{"formula": "YAg2Si2", "sg": "I4/mmm", "case": "Ca substituting for Y, 1 in 5", "xc": "PET-OMat-S (machine-learned potential)", "substitution energy [eV]": 0.6}
{"formula": "TaIr5", "sg": "Cmmm", "xc": "r²SCAN+rVV10", "mean density of states in a window of roughly ±0.2 eV centred on EF [states/eV per atom]": 0.555}